Calculated properties

Within MACE-MPA-0 (machine-learned potential), substitutional Sc on the Nb site (Sc_Nb) in CuAu-type NbIr (on 1 of 16 sublattice sites) is found to have an energy of substitution of -0.27 eV.